DFT results

α-quartz silica in P3221, No. 154, complex formed by a Mg dopant on a Si site and a N dopant on an O site, charge 0, spin 1/2, about C1 symmetry, nucleus: O with 2 Si at 1.60 to 1.62 Å, 2.76 Å from the atom with the most spin by r2SCAN on HSE06 geometries (remark: in a test radical the isotropic part was over 25% off the all-electron value) -> isotropic ¹⁷O hyperfine coupling a -10.8 MHz, axial ¹⁷O hyperfine coupling b (A∥ = a + 2b) -2.73 MHz
ferroelectric orthorhombic hafnium oxide, vacancy on the O sublattice, charge +1, spin 1/2, on the O site with 3 Hf at a mean 2.10 Å, about C1 symmetry, nucleus: O with 3 Hf at 2.05 to 2.14 Å, 3.24 Å from the atom with the most spin, mean of 2 alike by DFT-HSE06 (remark: the electron may be partly the host's own) -> isotropic ¹⁷O hyperfine coupling a -12.5 MHz, axial ¹⁷O hyperfine coupling b (A∥ = a + 2b) -3.63 MHz, quadrupole coupling eQVzz/h of ¹⁷O 1.22 MHz, field-gradient asymmetry η 0.68, net spin on the atom (in its Voronoi cell) 0.049 electrons, net s spin on the atom (in its PAW sphere) 0.001 electrons